Calculated properties

formula; experiment; method; remark; density of states within about 0.4 eV of the Fermi level [states/eV per atom]; spin polarisation near the Fermi level [%]; largest spin moment on one atom [μB]
trirutile iron(III) tellurate; ordered moment = 4.19 μB (for Fe, 4.2 K); PBE+U; not the ground state; 0.128; 14.77; 4.155